First-principles data

Cr4Ge2CN (#164), AFM stacking of FM (11-20) layers
functional: DFT-r2SCAN
magnetic moment: 0.0 μB/atom

SnSi3 (#59)
functional: DFT-HSE06
calculated band gap: 0.8 eV